Crystal, Symmetry, System, Theory, Remark, Result
4H-SiC, P6_3mc, "Al_i, 4H polytype, +3 charge state, free-carrier scattering neglected, directionally averaged", r²SCAN + T-matrix and Boltzmann transport, this method missed its lab check on dopants that give free carriers; the defect's scattering is probably a little low, lattice thermal conductivity at 300 K (1e17 defects/cm³) 428 W/(m K); lattice thermal conductivity at 300 K (1e18 defects/cm³) 423 W/(m K); lattice thermal conductivity at 300 K (1e19 defects/cm³) 384 W/(m K); lattice thermal conductivity at 300 K (1e20 defects/cm³) 264 W/(m K); lattice thermal conductivity at 300 K (1e21 defects/cm³) 128 W/(m K)
2H-MoS2, -, "N_S-F_S, 2H polytype, at the measured lattice, charge 0, atom: N with 3 Mo at 1.97 to 1.98 Å and 1 F at 2.41 Å, part of the defect", DFT-r2SCAN, -, Bader charge of N (ground state) -1.15 e
(101) surface of α-cristobalite SiO2 with 4.9 Q³ silanols/nm², -, "band of the bend of OH bonded to Mo (mixed with the bend of OH bonded to Si; one mode per cell) at the reacting site after the step O-MoCl4* + H2O → O-MoCl3(OH)* + HCl (earlier: MoCl5 binds at O-H and loses Cl as HCl), cell covering 1.6 square nanometres", rev-vdW-DF2, such values missed their lab check in r2SCAN+rVV10; the product may have lower forms, harmonic wavenumber 1160 cm-1
gas-phase reaction Fe(triaz)2 → Fe(triaz) + triaz, -, "triaz: 1,3-diisopropyltriazenido", PBE0-D3(BJ), not checked against measurements; a ground state's spin is unsure, bond dissociation enthalpy at 298 K 405.7 kJ/mol; reaction entropy at 298 K and 1 bar 188 J/(mol K)
"InGaZnO4:Si (R3m, 11.1% substitution on the Zn site, [Si] = 1.4×10²¹ cm⁻³)", -, "crystal with separate Ga and Zn layers, neutral dopants in a periodic supercell, undoped r2SCAN lattice parameters, without SOC", HSE06 on r²SCAN geometries, this method missed its lab check, Fermi level above the valence band edge 4.762 eV; rise of the absorption edge 1.774 eV; optical effective mass of the electrons 0.606 m_e; unscreened plasma energy 2.49 eV
TiSi2, Fddd, "Co diffusion via vacancies, substituting for Ti, as a complex with a vacant Ti site, axes ordered a < b < c", DFT-r2SCAN, a structure wasn't relaxed in its final electronic state, Bader charge of Co (in the lowest state) -0.21 e; magnetic moment of Co (in the lowest state) 0.0 μB; relaxation volume (in the lowest state) -12.0 Å³; shortest Co-Si distance (in the lowest state) 2.43 Å
H-terminated Si(001)-(2×1) under −1.5% in-plane strain, -, "reaction H* + H* → H2(g) (recombinative desorption; both atoms leave one Si atom) with both atoms from the first of two neighbouring top atoms that aren't dimerised (SiH-H and SiH-H), cell cross-section 2.29 nm² parallel to the surface", RPBE//r²SCAN+rVV10, not checked against measurements, "reaction energy (to the separated products) 1.28 eV; reaction energy (to the adsorbed products, before desorption) 1.31 eV; desorption energy of the gaseous product -0.03 eV"
OH-terminated amorphous Al2O3 (7.2 OH nm⁻²), -, "reaction WF6 → WF5* + F* at a full inhibitor layer of bis(dimethylamino)dimethylsilane (bound by SiMe2(NMe2)2 + H* → SiC4H12N* + C2H7N; 1.8 per nm²), cell footprint 1.11 nm²", r²SCAN+rVV10, "not checked against measurements; a product has no bond to the surface, and might desorb; a surface atom is drawn up, over an unknown barrier; one patch of a glass that a learned potential made; other bonds change too; the slab has a lower form", reaction energy (from the separated reactants to the adsorbed products) -2.30 eV
one nitrogen atom incorporated on the aluminum sublattice in the outermost plane of the aluminum-terminated (110) face of Al3Ta, -, N moves off-site on relaxation, RPBE on rescaled rev-vdW-DF2 geometries, the same calculation in rev-vdW-DF2 missed its lab check on pure metals, "substitution energy (N taken from gaseous NH3 minus 3/2 H2, Al returned to solid Al) 2.18 eV; segregation energy (from the like site 5.3 Å deep, negative if this site is favored) -0.56 eV"
IrO(hfac) species adsorbed on a (111)-oriented iridium surface, -, hfac: hexafluoroacetylacetonate, RPBE//rev-vdW-DF2, the same calculation in rev-vdW-DF2 missed its lab check, "formation energy (against Ir(s), H2O(g), CH4(g), HF(g) and H2(g)) 14.34 eV"
the reaction CH2N* → HCN* + H* on Ni(111), -, -, optB88-vdW//rev-vdW-DF2, the same calculation in rev-vdW-DF2 missed its lab check, activation barrier from the adsorbed reactant 0.98 eV
Nb, Im-3m, "(112) CTB, after lateral sliding from ideal registry, at −3% strain along the plane normal, accounting for work done against the constant load", PBEsol on r²SCAN geometries, not checked against measurements, fault energy 285 mJ/m²
Co(CO)2* → Co(CO)* + CO* on Co(0001), -, -, rev-vdW-DF2, -, Co-O distance in the transition state (breaking bond) 3.15 Å; magnitude of the transition state's imaginary frequency (rigid slab) 31 cm-1; net Bader charge on the adsorbate in the transition state -0.72 e; zero-point correction to the forward barrier -0.04 eV
Si dangling bond (backed by three O) with added S near the interface of SiO2 on Si(001), -, 3.1 Å from interface 1 on the amorphous SiO2 side, DFT-HSE06, one site in one model; this method missed its lab check, isotropic S-33 hyperfine coupling of the atom with the most spin (charge state 0) 10.7 MHz
an O vacancy with added 2 F near the interface of amorphous HfO2 on amorphous In2O3, -, 0.6 Å into the amorphous In2O3 from interface 1, DFT-HSE06, one site in one model; a lower structure may be missing; not checked against measurements, binding energy (positive if bound) relative to 2 free F atoms (charge +2 before and after) 6.18 eV; binding energy (positive if bound) relative to 2 free F atoms (Fermi level at the VBM of amorphous In2O3) 6.18 eV; binding energy (positive if bound) relative to 2 free F atoms (Fermi level at mid-gap of amorphous In2O3) 6.39 eV; binding energy (positive if bound) relative to 2 free F atoms (Fermi level at the CBM of amorphous In2O3) 8.43 eV
YAG (Y3Al5O12), Ia-3d, "La_Y, each chemical potential set to the energy per atom of the pure element", rev-vdW-DF2 with HSE06 band edges, not checked against measurements, formation energy with Fermi level in mid gap 0.96 eV; most stable charge with Fermi level in mid gap 0.00 e
Ni2Si, Pnma, "C at a vacancy trap on the Ni sublattice, the lowest of the inequivalent Ni sites, C next to 3 Ni and 3 Si, including the vacancy's formation, C taken from diamond, removed Ni referred to the pure element", DFT-r2SCAN, not checked against measurements, solution energy (without zero-point energy) 3.62 eV
amorphous In-Ga-Zn oxide (In:Ga:Zn = 2:1:2), -, "O atom (bonded to 1 Ga and 3 Zn; 2.97 Å from the defect) at an O vacancy (charge 0; the missing O was bonded to 2 In and 2 Zn; nearest metals Zn at 1.6 Å, Zn at 1.7 Å, In at 1.9 Å, In at 2.6 Å and Ga at 3.4 Å)", HSE06 on r²SCAN geometries, such values missed their lab check; a learned potential made the glass, quadrupole coupling C_Q of ¹⁷O 2.39 MHz
Cl at the Σ9 (221)[1-10] symmetric tilt grain boundary in bcc Mo, -, "substituting for Mo, 1.12 solute atoms per nm²", PBEsol + Landauer transport, the same calculation in r2SCAN missed its lab check on pure metals' clean boundaries; may not be converged, specific resistance added to the clean boundary's 0.073 fΩ m²; specific resistance 0.919 fΩ m²; mean electron reflection probability 53.2 %; Landauer conductance per area 0.5791 ×10¹⁵ S/m²
RhCl(CO)2* → RhCl(CO)* + CO* reaction on silicon-terminated MnP-type RhSi(011) (axes b < a < c), -, -, rev-vdW-DF2, it probably has a faster way to split; DFT didn't follow the whole path, Rh-C distance in the transition state (breaking bond) 2.22 Å; magnitude of the transition state's imaginary frequency (rigid slab) 72 cm-1; net Bader charge on the adsorbate in the transition state -1.15 e; zero-point correction to the forward barrier -0.02 eV
"SiH(NMe2)3 adsorbed on hydroxylated monoclinic HfO2(-111), with 2.3 terminal OH, 2.3 bridging OH and 2.3 H2O per nm²", -, associative (non-dissociative) adsorption at 0.76 nm⁻², HSE06-D3//r²SCAN+rVV10, not checked against measurements, adsorption energy (negative if bound) -1.04 eV
SnO2 (P42/mnm) with Nb on 6.25% of the Sn sites (1.7×10²¹ cm⁻³), -, "periodic array of neutral dopants, at the undoped r2SCAN lattice", DFT-r2SCAN, not checked against measurements, mean linear lattice strain if the cell were freed 0.065 %; lattice strain along c if the cell were freed 0.253 %; lattice strain perpendicular to c if the cell were freed -0.029 %; linear lattice strain per dopant density 0.38 Å³; calculated change in the band gap from the dopants' lattice strain alone -0.030 eV
"bare Cu(111) versus hydroxylated monoclinic HfO2(-111), with 2.3 terminal OH and 2.3 bridging OH per nm²", -, "initial uptake of HfCl4 with no inhibitor, gas-phase precursor at a pressure of 10 Pa", transition-state theory on r²SCAN+rVV10 (no better than guessing on published processes), "this method missed its lab check on sticking probabilities; first steps on ideal surfaces, not a film's selectivity; the limits are for a further step that takes 1 s or no time; this approach missed its lab check on selectivity; uptake on crystalline HfO2 may be too high", lower limit of log10 of the uptake rate on Cu(111) over that on crystalline HfO2 (150 °C) -3.0; lower limit of log10 of the uptake rate on Cu(111) over that on crystalline HfO2 (250 °C) -5.5; lower limit of log10 of the uptake rate on Cu(111) over that on crystalline HfO2 (350 °C) -7.2; upper limit of log10 of the uptake rate on Cu(111) over that on crystalline HfO2 (150 °C) 0.0; upper limit of log10 of the uptake rate on Cu(111) over that on crystalline HfO2 (250 °C) 0.0; upper limit of log10 of the uptake rate on Cu(111) over that on crystalline HfO2 (350 °C) 0.0
gas-phase dissociation nPrOH → nPr + OH, -, parent molecule: 1-propanol, ωB97M-V//ωB97X-D3(BJ), not checked against measurements, bond dissociation energy at 0 K 3.98 eV